Pt(MeCp)Me3 adsorbed on amorphous Al2O3 with 7.2 F per nm², intact molecule, surface coverage 0.90 nm^-2 / r2SCAN+rVV10 (remark: not checked against measurements; one small patch, and a learned potential made the glass; the surface is metastable, as it has a lower form) / adsorption energy, defined as E(adsorbate/surface) − E(surface) − E(free adsorbate) -1.16 eV
gas-phase reaction [Hf(SiH3)4]2 → 2 Hf(SiH3)4 / ωB97M-V//PBE0-D3(BJ) (remark: not checked against measurements) / dissociation enthalpy at 298 K 456.9 kJ/mol / G(products) − G(reactants) at 298 K and 1 bar 346 kJ/mol / G(products) − G(reactants) at 500 K and 1 bar 281 kJ/mol / G(products) − G(reactants) at 700 K and 1 bar 220 kJ/mol
InGaZnO4 [P2/m], N on O's site next to a vacancy of O, with its cations ordered, on the O site with 2 Ga + 2 Zn neighbours at a mean 1.99 Å and the O site with 2 Ga + 2 Zn neighbours at a mean 1.99 Å, net spin 1 μB at charge +2 and 0 μB at charge +1, in a metastable form at charge +2 / HISS (remark: the pair isn't bound at some charges; this method missed its lab check) / (+2/+1) charge transition level above the VBM 1.16 eV / (+2/+1) charge transition level below the CBM 2.88 eV
MoSi2 [I4/mmm], vacancy-mediated Ge diffusion, Si-site substitutional–vacancy pair, vacancy also on the Si site / r2SCAN (remark: not checked against measurements; activation energies built on it missed their lab check) / activation energy for migration within the (001) plane 0.72 eV / upper bound on the migration barrier for three-dimensional diffusion 1.52 eV / highest transition-state energy among the impurity hops, referenced to the ground-state impurity–vacancy complex 0.48 eV
diffusion of the N self-interstitial along the (11-22) twin boundary in WC-type TaN / RPBE (remark: not checked against measurements) / migration energy barrier in the [1-100] direction 1.59 eV / migration energy barrier in the [11-2-3] direction 0.35 eV / lowest activation energy for migration along the boundary minus that in the bulk -2.07 eV / migration barrier in the easiest direction minus the bulk's, plus the segregation energy -6.86 eV
gas-phase dissociative ionization e⁻ + AlMe2(OCH2CF3) → AlMe2 + OCH2CF3⁺ (rearranged) + 2 e⁻ / ωB97M-V//ωB97X-D3(BJ) (remark: not checked against measurements) / 0 K thermochemical threshold energy 13.04 eV
entrance-channel complex of the gas-phase BCl3 + H2O2 → BCl2OOH + HCl protolysis, multiplicity: singlet / PW6B95-D3(BJ)//ωB97X-D3(BJ) (remark: not checked against measurements) / enthalpy relative to the separated reactants at 298 K -23.3 kJ/mol
amorphous Si3N4 with 4.3 NH2 and 4.3 NH per nm², reaction N-H* + HfCl4 → N-HfCl3* + HCl at a full inhibitor layer of benzotriazole (bound by benzotriazole + NH2* → C6H4N3* + NH3; 3.4 per nm²), less one molecule per cell,, 1.16 nm² cell, gas at 10 Pa / transition-state theory on r2SCAN+rVV10 (remark: not checked against measurements; from a constrained structure, not a true saddle; its edge-sharing tetrahedra may be unusually reactive; one patch of a glass that a learned potential made; the slab has a lower form; with estimated vibrations) / log10 of net reaction events per site per second at 150 °C, disregarding competing reactions -2.6 / log10 of net reaction events per site per second at 250 °C, disregarding competing reactions -1.2 / log10 of net reaction events per site per second at 350 °C, disregarding competing reactions -1.1
gas-phase dissociation SiH2(thf) → SiH2 + THF, thf: tetrahydrofuran / B2GP-PLYP-D3(BJ)//ωB97X-D3(BJ) (remark: not checked against measurements) / energy required to break the bond at T = 0 K 0.96 eV
rutile TiO2 with 1 Ta for Ti and 1 N for O in 8 formula units, lowest arrangement found, stress-free, space group Cm, the ideal rutile cell's axes a ≤ b / PBEsol on r2SCAN+rVV10 geometries (remark: not checked against measurements) / site-averaged aa component of the O Born effective charge tensor -3.08 e / ⟨Z*_bb⟩ of O -3.08 e / average Born effective charge of O along the c axis -3.67 e / site-averaged aa component of the N Born effective charge tensor -3.73 e / ⟨Z*_bb⟩ of N -3.73 e / average Born effective charge of N along the c axis -4.13 e
bare Ge(001)-2×1 surface, reaction SiH4(g) → SiH3* + H* (dissociative adsorption) at neighbouring atoms of two dimers in one row (bare Ge and bare Ge), slab model with a 2.56 nm² lateral cell / rev-vdW-DF2//r2SCAN+rVV10 (remark: r2SCAN+rVV10 missed its lab check on barriers; a lower path may exist) / ΔE‡ (from the adsorbed state) 0.62 eV / ΔE‡ measured from the infinitely separated reactants 0.33 eV / reverse reaction barrier 1.31 eV / overall barrier height, largest energy difference between any state and a later, higher one 0.62 eV
polar orthorhombic (space group No. 29) Hf0.5Zr0.5O2 co-substituted with Al (12.5% of cation sites) and Ti (6.25% of cation sites) plus compensating O-site vacancies (3.12% of O sites), σ = 0, Hf13Zr13Al4Ti2O62 SQS (one configuration), monodomain, direction 1 = longest axis, direction 3 = +P defined from the fluorite structure / r2SCAN (remark: not checked against measurements; the polar phase is strongly distorted; a more distorted form of the stress-free polar phase is lower) / elastic constant C44 73 GPa / elastic constant C55 34 GPa / elastic constant C66 82 GPa
amorphous SiO2 with 4.1 OH/nm², reaction O-H* + HfCp(NMe2)3 → O-Hf(C5H5)(NMe2)2* + HNMe2 (HfCp(NMe2)3 = (cyclopentadienyl)tris(dimethylamido)hafnium) at a full inhibitor layer of 1,3-dimethylimidazol-2-ylidene (bound by IMe + H* → C5H9N2*; 0.7 per nm²), 1.45 nm² of surface per supercell / optB88-vdW//r2SCAN+rVV10 (remark: not checked against measurements; one patch of a glass that a learned potential made; the separated products may be too high; the slab has a lower form) / reaction energy to the fully separated products, referenced to the separated reactants -1.85 eV
gaseous RhCp(NCMe)⁻, doublet, anion of: (acetonitrile)(cyclopentadienyl)rhodium / PBE0-D3(BJ)//ωB97X-D3(BJ) / electronic spin-state splitting E_quartet − E_doublet 0.56 eV
O_i point defect near the interface of a-SiO2 on a-InGaZnO4, 1.7 Å into the amorphous InGaZnO4 from interface 2, bonded to 1 O at charge +2, bonded to 1 Ga + 1 In + 1 Zn at charge -2 / r2SCAN (remark: one site in one model; a metastable level in HSE06; the glass itself may hold the carrier; not converged with the cell's size; the same calculation in HSE06 missed its lab check) / 0/-1 trap level above the valence band edge of amorphous InGaZnO4 1.35 eV / -1/-2 trap level above the valence band edge of amorphous InGaZnO4 0.70 eV
bare tungsten(110), reaction Hf(OtBu)4 → Hf(OtBu)3* + OtBu* (Hf(OtBu)4 = tetrakis(tert-butoxo)hafnium) at a full inhibitor layer of butylphosphonic acid (bound by BuPO3H2 → PC4H10O3* + ½ H2; 5.4 per nm²), 1.48 nm² of surface per supercell / optB88-vdW//r2SCAN+rVV10 (remark: not checked against measurements; a structure isn't fully relaxed; a surface atom is drawn up, over an unknown barrier; the top may be a constrained point on the way into the layer) / transition-state level, with the zero of energy at the separated reactants 8.49 eV / change in transition-state energy due to the inhibitor (inhibited − uninhibited, most favorable site on each) 10.91 eV
polar orthorhombic (Pca21) ZrO2 with Sn on 6.25% of the cation sites and uncompensated vacancies on 3.12% of the O sites, stress-free, one quasi-random Zr30Sn2O62 cell / r2SCAN+rVV10 / volume/cation 34.04 Å³ / average anion off-centring along the polar direction, relative to the fluorite sites 0.275 Å
isolated slab with 4 metal-atom layers built from bulk ferroelectric Pca21 Hf0.5Zr0.5O2 in the (001) orientation, c as the polar axis, Hf layers alternating with Zr layers, 26 Å² surface cell with 1 H⁺ bound to the negative side and 1 OH⁻ to the positive side / one-shot HSE06 on r2SCAN+rVV10 orbitals and geometries (remark: not checked against measurements; sensitive to the arrangement of H; the k-mesh can miss a band edge) / χ (bulk CBM, P⁺ surface) 1.88 eV / χ (bulk CBM, P⁻ surface) 1.82 eV
lanthanum-doped wurtzite Al0.67Sc0.33N (16.7% of cation sites), (0001) film, -1% epitaxial strain, one Al24Sc16La8N48 SQS supercell / LDA (remark: the same calculation in r2SCAN+rVV10 missed its lab check) / ε_∞,⊥ 6.42 / optical dielectric constant along the c-axis 6.56
Σ85 (760)[001] symmetric tilt grain boundary in fcc Rh / r2SCAN (remark: not checked against measurements) / ideal work of cleavage of the bulk crystal on the GB planes 5.36 J/m^2
ZnO [P63mc], IDB* inversion domain boundary on (10-10), normal strain of +3% across the plane (positive = tensile), σ_⊥ held at the resulting value and its work included / HSE06 on r2SCAN geometries (remark: not checked against measurements) / fault energy per unit area 115 mJ/m²
SnPd2Li [Fm-3m] / RPBE (remark: not checked against measurements; the lattice has imaginary phonons at 295 K in one or more functionals) / product of bulk resistivity and electron mean free path, ρ₀λ, for constant mean free path 8.63 ×10⁻¹⁶ Ω m²
an O vacancy in amorphous In-Ga-Zn oxide (In:Ga:Zn = 1:1:4), 156-atom sample no. 5 / DD-PBE0 (remark: a learned potential made the glass; not checked against measurements; the highest saddle's energy is only estimated; corrected for the glass's own relaxation) / effective long-range hopping barrier with the deepest site as energy zero, charge +2 1.40 eV
MoCl5 → MoCl4* + Cl* product state on amorphous Ta2O5 with 4.7 OH/nm² (relaxed, with one surface O detached and bound to Mo), reaction MoOCl4* + H2 → MoHCl4(OH)*, supercell area 1.27 nm², p_gas = 10 Pa / transition-state theory on r2SCAN+rVV10 (remark: not checked against measurements; a higher saddle may lie on the way; one patch of a glass that a learned potential made; the precursor's own reaction is doubtful; the product can fall back, so it assumes a further step that takes 1 s; the reference surface relaxed to a lower form; the slab has a lower form; with estimated vibrations) / log10 of net reaction events per site per second at 150 °C, disregarding competing reactions -22.0 / log10 of net reaction events per site per second at 250 °C, disregarding competing reactions -20.1 / log10 of net reaction events per site per second at 350 °C, disregarding competing reactions -18.7 / log10 of net reaction events per site per second at 450 °C, disregarding competing reactions -17.8
reaction MoCp(CO)2(NO)(g) + 5 O2(g) → Mo(s) + 6 CO2(g) + CO(g) + 5/2 H2(g) + 1/2 N2(g) / r2SCAN+rVV10//rev-vdW-DF2 (remark: this method missed its lab check, putting depositions too far uphill) / ZPE-uncorrected reaction energy (electronic energies only) -20.27 eV / Gibbs free energy change at 200 °C for gaseous reactants and products each at 1 bar -22.87 eV / Gibbs free energy change at 300 °C for gaseous reactants and products each at 1 bar -23.33 eV / Gibbs free energy change at 400 °C for gaseous reactants and products each at 1 bar -23.80 eV
gas-phase abstraction Ni(tmeda)Cl2 + CH3 → Ni(CH3N(CH3)CH2CHN(CH3)CH3)Cl2 + CH4, tmeda: tetramethylethylenediamine / transition-state theory with Eckart tunneling on ωB97M-V//ωB97X-D3(BJ) (remark: not checked against measurements; spin-contaminated) / log10 of the reaction efficiency k/k_coll at 100 °C in the high-pressure limit -9.5 / log10 of the reaction efficiency k/k_coll at 200 °C in the high-pressure limit -8.6 / log10 of the reaction efficiency k/k_coll at 300 °C in the high-pressure limit -7.9 / log10 of the reaction efficiency k/k_coll at 400 °C in the high-pressure limit -7.4
adsorbed NHNH on Ru(10-11) / RPBE//rev-vdW-DF2 (remark: the same calculation in rev-vdW-DF2 missed its lab check) / energy of adsorption (negative = exothermic) -2.40 eV / formation energy referenced to gas-phase NH3 and H2 0.85 eV
Al2Au [Fm-3m], Au vacancy (V_Au) / PBEsol + transition-state theory with r2SCAN vibrations (remark: the same calculation in r2SCAN missed its lab check on diffusion in compounds) / log10 of the defect diffusion coefficient in cm²/s at 300 °C -17.2
CF2 adsorbed on bare β-Mo2N(001), coverage 0.69 per nm², intact / r2SCAN+rVV10 (remark: the surface is metastable, as it has a lower form; at best metastable, as a reacted form is lower in r2SCAN+rVV10; a bond of the surface opens) / shortest bond from adsorbate F to surface Mo 2.32 Å / shortest bond from adsorbate C to surface Mo 2.11 Å / maximum change in C–F bond length upon adsorption 0.208 Å
unimolecular decomposition of Si2F6 to 2 SiF3 in the gas phase, parent molecule: hexafluorodisilane / ωB97M-V//ωB97X-D3(BJ) (remark: not checked against measurements) / energy required to break the bond at T = 0 K 3.74 eV
gas-phase dissociative electron attachment e⁻ + Me2SO2 → CH3SO2CH2 + H⁻, parent molecule: dimethyl sulfone / ωB97M-V//ωB97X-D3(BJ) (remark: not checked against measurements) / 0 K thermochemical threshold energy 3.69 eV
atomic Cl adsorbed on Al/Ir-terminated IrAl(110) / detailed balance with unit sticking on r2SCAN+rVV10//rev-vdW-DF2 (remark: the same calculation in rev-vdW-DF2 missed its lab check on binding energies) / log10 of the desorption rate constant in s⁻¹ at 200 °C -21.6 / log10 of the desorption rate constant in s⁻¹ at 300 °C -15.4 / log10 of the desorption rate constant in s⁻¹ at 400 °C -11.0